Simulation summary

Compound  Space group  Case  Theory  Remark  Result
amorphous Zr2Al2O7  -  reaction Zr-O + NH3 → Zr-NH2 + H-O of one molecule with one Zr-O bond, at one 2.17 Å bond picked for a low transition state, with the attacked Zr bonded to 7 O, and the leaving O to 1 Al and 2 Zr at angles of 99° and 138° to the bond  r2SCAN+rVV10  this method missed its lab check on reaction energies; a learned potential made the glass; other bonds change too; the search is unsure in glasses with a metal; the attacked bond doesn't fully break  net reaction energy E_rxn (reference: molecule in vacuum and empty glass matrix, negative values favorable) 0.66 eV
alpha-quartz SiO2  P3221  C on O's site next to C on Si's site, in its lowest form at each charge  DD-r2SCAN  depends on the cell's size; not checked against measurements  minimum principal component of the elastic dipole tensor for q = 0 (positive = expansive) -12.7 eV; intermediate eigenvalue of the elastic dipole tensor in charge state 0 (positive for lattice expansion) 0.8 eV; largest principal value of the elastic dipole tensor in charge state 0 (positive for lattice expansion) 9.3 eV
amorphous indium gallium oxide with an atomic In:Ga ratio of 1:5  -  O atom (of those within 4 Å) whose 1s level changes most at an O vacancy holding one H (charge +1)  LAK ΔSCF on r2SCAN geometries  not checked against measurements; a learned potential made the glass; some sites aren't minima in HSE06; some sites include a lasting rearrangement of the glass  O 1s XPS BE shift variability between sites (1 SD, n = 24) 0.33 eV
wurtzite AlN  -  v_N–Sc_Al complex, charge 0, spin 1/2, about Cs symmetry, nucleus: Al with 3 N at 1.88 to 1.90 Å, 2.93 Å from the atom with the most spin  PBEsol on HSE06 geometries  the isotropic part lacks core polarization  ²⁷Al isotropic hyperfine coupling constant -20.4 MHz; ²⁷Al anisotropic hyperfine constant b (A∥ = a + 2b) -1.89 MHz
amorphous gallium zinc oxide with an atomic Ga:Zn ratio of 1:5  -  O atom (bonded to 1 Ga and 3 Zn; 2.60 Å from the defect) at interstitial H (charge -1; as H on metal; nearest metals Zn at 1.7 Å, Ga at 1.8 Å, Zn at 2.2 Å, Zn at 3.0 Å and Zn at 3.1 Å)  HSE06 on r2SCAN geometries  such values missed their lab check; a learned potential made the glass; usually not the lowest form at this charge; the sign means little, as η is near 1  electric quadrupole coupling constant C_Q of the O-17 nucleus -2.57 MHz
monoclinic HfO2  P21/c  interstitial W, net spin 1 μB at charge -3 and 0 μB at charge -4  hybrid DFT (HSE06)  one charge is never the lowest (negative U)  transition level ε(−3/−4) measured from the VBM 5.37 eV; transition level ε(−3/−4) measured down from the CBM 0.35 eV
H2* → 2 H* over amidinate-covered Ru(0001) at a Me-amd density of 1.9 nm⁻²  -  1.59 nm² cell, Me-amd: N,N'-dimethylacetamidinate  rev-vdW-DF2  this method missed its lab check on clean surfaces' barriers  reaction barrier measured from the adsorbed reactant 0.13 eV; activation barrier for the back reaction starting from separately adsorbed products 0.70 eV; TS energy vs. gas-phase reactant -0.36 eV
zinc-blende AsGa  F-43m  point defect Cl_i, charge +1  hybrid DFT (HSE06)  from a small supercell, whose images affect the defect strongly  nearest-neighbor Cl–As distance 2.23 Å; nearest-neighbor Cl–Ga distance 2.29 Å; Cl–As distance to the 2nd nearest As atom 2.88 Å; distance from Cl to each of its 2nd to 3rd closest Ga neighbors 3.09 Å
clean Ge(001)-2×1  -  band of the bend of GeH bonded to B and two Ge (mixed with the Ge-B stretch of BH2 bonded to two Ge; skeletal bend at GeH bonded to B and two Ge; the lower in wavenumber of 2 such; one mode per cell) at the reacting site after the step BH3(g) → BH2* + H* (at the two atoms of one dimer (bare Ge and bare Ge)), 2.6 nm² cell  r2SCAN+rVV10  other bonds also changed, which the equation doesn't show; the product may have lower forms  harmonic vibrational frequency 495 1/cm
bare Al(111)  -  C atom (bonded to O and 2 C) of intact adsorbed hexafluoroacetylacetone (enol), coverage 0.91 per nm²  r2SCAN ΔSCF on r2SCAN+rVV10 geometries  not checked against measurements  core-level C 1s binding-energy shift (relative to C bonded to O and 2 C in gaseous Hhfac, 1.23, 1.43 and 1.54 Å from its heavy neighbours, after adding the adsorbate-free surface's work function) -4.30 eV; initial-state part of the C 1s shift (relative to C bonded to O and 2 C in gaseous Hhfac, 1.23, 1.43 and 1.54 Å from its heavy neighbours, after adding the adsorbate-free surface's work function) -1.56 eV; final-state (screening) part of the C 1s shift (relative to C bonded to O and 2 C in gaseous Hhfac, 1.23, 1.43 and 1.54 Å from its heavy neighbours, after adding the adsorbate-free surface's work function) -2.74 eV
B6Nb5  Cmmm  with the a axis shorter than b  r2SCAN with spin–orbit coupling  not checked against measurements  AFS (sum of spin-up and spin-down) 24.1 Å⁻²; average Fermi velocity 6.50 ×10⁵ m/s; density of states at the Fermi level 0.269 states/(eV atom)
α-quartz GeO2  -  point defect Hf_i, in the lowest form on its migration path  DFT (r2SCAN)  a rival form or path lies close; not checked against measurements  minimum eigenvalue of the elastic dipole tensor P(q = +4), electron chemical potential at the VBM (positive for a defect that expands the host) -6.3 eV; elastic dipole tensor, middle principal component, q = +4, EF at VBM, positive if the defect expands the lattice -1.4 eV; highest elastic dipole principal value for the defect with charge +4, Fermi level at the top of the valence band (expansion positive) 4.4 eV
amorphous indium gallium oxide with an atomic In:Ga ratio of 1:1  -  O atom (bonded to 2 In and 1 Ga at 1.91 to 2.14 Å), defect-free, quenched sample 8  r2SCAN with semicore states  such values missed their lab check; a learned potential made the glass  electric quadrupole coupling constant C_Q of the O-17 nucleus 5.74 MHz
SiH3Cl on C6H6-covered C54 TiSi2(111) (Si-terminated, initially 1.7 C6H6/nm²)  -  1.82 nm² cell  RPBE//rev-vdW-DF2  the same calculation in rev-vdW-DF2 missed its lab check on clean surfaces; a pose with a barely broken bond is lower; an adsorbed state may be short-lived  ΔE_ads (negative for stable adsorption) 0.27 eV
polar Pca2₁ phase of HfO2 with 12.5 cat.% Pr and compensating vacancies on 3.12% of O sites  -  stress-free, one quasi-random Hf28Pr4O62 cell, lowest unconstrained path found for polarization reversal in 32 formula units  r2SCAN+rVV10  not checked against measurements; the polar phase is strongly distorted  ferroelectric switching barrier 61.5 meV per formula unit
GaInO4Zn  P2/m  point defect Au_Ga, Ga and Zn ordered in rows, charge -1, spin 1/2, about Cs symmetry, nucleus: Au with 5 O at 2.07 to 2.35 Å, part of the defect and with the most spin  PBEsol on HSE06 geometries  -  integrated spin magnetization in the atom's Voronoi volume 0.456 electrons
borophosphosilicate glass (BPSG) with 3 B and 2 P atoms per 14 Si atoms (Si28B6P4O75 cell)  -  reaction P=O + H2 → P(H)-OH of one molecule with one P=O bond, at one 1.46 Å bond picked as typical, with the attacked P bonded to 4 O, and the double bond's O to 1 P  rev-vdW-DF2 on r2SCAN+rVV10 geometries  the same calculation in r2SCAN+rVV10 missed its lab check on reaction energies; the glass is a bond-switching model  net reaction energy E_rxn (reference: molecule in vacuum and empty glass matrix, negative values favorable) 0.63 eV
amorphous indium zinc oxide with an atomic In:Zn ratio of 1:2  -  Zn atom (bonded to 5 O; 3.90 Å from the defect) at an O vacancy holding one H (charge -1; as H on metal; the missing O was bonded to 4 Zn; nearest metals Zn at 1.7 Å, Zn at 1.7 Å, Zn at 1.9 Å, Zn at 2.3 Å and Zn at 3.2 Å)  DFT (r2SCAN)  not checked against measurements; a learned potential made the glass; it may ionize in a larger cell; metals trap two of the electrons, and in HSE06 such forms are almost never as stable as charge +1; without the cell's charged background, about 0.2 eV higher per unit of positive charge; with the core hole its sign may differ  Zn 1s XPS binding energy shift (initial-state approximation) referenced to the mean of all Zn sites in the defect-free film -0.36 eV; change in the atom's initial-state Zn 1s binding energy on introducing the defect -0.19 eV
wurtzite OZn  -  Sn_Zn–Al_Zn complex, charge +1, Cs symmetry, local vibrational mode: the 7th highest of 7, in a phonon gap  DFT (r2SCAN)  the structure may be metastable in r2SCAN  mode kinetic energy fraction on the defect Al 0.26; fraction of the mode's kinetic energy on one O atom 1.79 Å from the defect Al atom 0.18; fraction of the mode's kinetic energy on one O atom 1.76 Å from the defect Al atom 0.09; fraction of the mode's kinetic energy on a nearby Zn atom 0.06; kinetic energy distribution (KED) fraction for the more strongly contributing of 2 O atoms located 1.78 Å from the defect Al 0.05; fractional contribution to the mode's kinetic energy from the smaller contributor of 2 oxygen atoms 1.78 Å from the defect's aluminum 0.04
rock salt AlN with Li on 16.7% of the cation sites and P on 16.7% of the cation sites  -  stress-free, one quasi-random Al32Li8P8N48 cell  r2SCAN+rVV10  -  effective CN of Al 5.5; mean Al bond length 2.006 Å; effective CN of P 4.2; mean P bond length 1.705 Å; effective CN of Li 5.3; mean Li bond length 2.116 Å
cubic O3Y2  Ia-3  H_i–H_i complex, charge -1, spin 1/2, about C3 symmetry, nucleus: Y with 6 O at 2.27 to 2.31 Å, 4.36 Å from the atom with the most spin, mean of 3 alike  PBEsol on HSE06 geometries  this charge is never the stable one  integrated spin magnetization in the atom's Voronoi volume 0.003 electrons
Cd-doped layered hexagonal ZnO (25% of cation sites, layers held flat)  -  clamped to the wurtzite phase's (0001) plane at -3% biaxial strain, one quasi-random Zn36Cd12O48 cell  HSE06 on r2SCAN+rVV10 geometries  not checked against measurements  energy relative to the wz film 347.5 meV per formula unit
amorphous indium zinc oxide with an atomic In:Zn ratio of 2:1  -  In atom (bonded to 6 O and 1 H; to 6 O without the defect; 2.11 Å from the defect) at interstitial H (charge -1; as H on metal; nearest metals Zn at 1.7 Å, In at 2.1 Å, In at 2.2 Å, In at 3.0 Å and In at 3.0 Å)  DFT (r2SCAN)  such values missed their lab check, which had only other elements; a learned potential made the glass; usually not the lowest form at this charge; the sign means little, as η is near 1  ¹¹⁵In quadrupolar coupling constant C_Q 104 MHz; quadrupole asymmetry parameter η 0.95
Co  Fm-3m  interstitial C-C pair, 108-site supercell, 4.33 Å apart, sharing no host neighbours, each C beside 6 Co  PBEsol on rescaled r2SCAN geometries  not checked against measurements  pair binding energy (positive when binding is favorable) -0.041 eV
Pd2Si  P-62m  vacancy-mediated Os diffusion, on Pd's site, paired with a vacancy of Pd, rich limits set by the pure elements or spontaneous vacancies, ignoring other compounds  optB86b-vdW on r2SCAN geometries  the same calculation in r2SCAN missed its lab check; diffusion in real samples may be far faster  Q with thermal equilibrium vacancies (Pd-rich limit) 2.94 eV; Q with thermal equilibrium vacancies (Si-rich limit) 1.93 eV
B2Ta  P6/mmm  point defect K_Ta  optB86b-vdW on r2SCAN geometries  not checked against measurements  solution energy of K relative to bulk K and bulk Ta 4.15 eV
ordered Hf0.5Zr0.5O2  Pc  Y_Hf–W_Hf complex, polar orthorhombic phase, Hf and Zr in alternate (001) planes, charge -1, spin 1, about C1 symmetry, nucleus: Zr with 7 O at 2.05 to 2.24 Å, 3.43 Å from the atom with the most spin  r2SCAN on HSE06 geometries  hardly checked against measurements for such a metal; the isotropic part is numerically unsure by about 3 MHz; the isotropic part lacks core polarization; in a test radical the isotropic part was over 25% off the all-electron value  ⁹¹Zr isotropic hyperfine coupling constant -7.38 MHz
amorphous InGaZnO_x (In/Ga/Zn molar ratio 1/3/2)  -  O atom (bonded to 2 Ga and 1 Zn; 2.85 Å from the defect) at interstitial H (charge -1; as H on metal; nearest metals Ga at 1.6 Å, Zn at 2.3 Å, Zn at 2.4 Å, Ga at 2.7 Å and Zn at 3.1 Å)  DFT (r2SCAN)  such values missed their lab check; a learned potential made the glass; usually not the lowest form at this charge; the sign means little, as η is near 1  electric quadrupole coupling constant C_Q of the O-17 nucleus -4.10 MHz; quadrupole asymmetry parameter η 0.95
Mg diffusion in bulk Cu  -  -  rev-vdW-DF2  the same calculation in r2SCAN missed its lab check  energy barrier for migration of the pair formed by Mg on a Cu site and a Cu vacancy 0.70 eV
alpha-Al2O3  -  F_O–C_Al complex, charge +3, spin 1/2, about C1 symmetry, nucleus: O with 4 Al at 1.87 to 2.06 Å, 2.43 Å from the atom with the most spin  r2SCAN on HSE06 geometries  in a test radical the isotropic part was over 25% off the all-electron value  a_iso(¹⁷O) -30.2 MHz; ¹⁷O anisotropic HFCC A_aniso (A∥ = A_iso + 2A_aniso) -31.6 MHz
Al on Si's site near the interface of Si3N4 on the polar faces of Al0.25Ga0.75N  -  2.6 Å into the amorphous Si3N4 from interface 1, the metal face, (0001), of Al0.25Ga0.75N against Si3N4, at a site bonded to 4 N, Fermi level at the VBM of Al0.25Ga0.75N, against fcc Al and Si  DFT (r2SCAN)  one site in one model; the defect moves or rebonds away from this site; not checked against measurements  ΔEf, charge state 0 1.53 eV; ΔEf, charge state -1 2.00 eV
amorphous gallium zinc oxide with an atomic Ga:Zn ratio of 1:1  -  Ga atom (neighbours O at 1.86, 1.86 and 1.89 Å; H at 1.69 Å; nearest metal Zn at 2.82 Å; 1.69 Å from the defect) at an O vacancy holding one H (charge 0; as H on metal; the missing O was bonded to 1 Ga and 2 Zn; nearest metals Ga at 1.7 Å, Zn at 2.0 Å, Zn at 2.1 Å, Ga at 2.9 Å and Zn at 3.3 Å)  DFT (r2SCAN)  a learned potential made the glass; it may ionize in a larger cell; this form is never the stable one in HSE06  l = 0 component of the spin population in the atom's PAW augmentation sphere 0.004 electrons; on-site p spin magnetisation within the PAW radius 0.012 electrons; atomic d spin population ρd within the PAW radius 0.011 electrons